First-principles data

A V_Ti⁰ center in a sheet of TiSnS3Se (supercell of 36 atoms) was studied in optB88-vdW, where its calculated gap between filled and empty levels equals 0.198 eV.